Calculated properties

Task: estimate the r2SCAN result for the Σ5 (430)/(100)[001] asymmetric tilt grain boundary in bcc Nb (remark: may depend on the cell's size).
Answer: shortest Nb-Nb distance 2.49 Å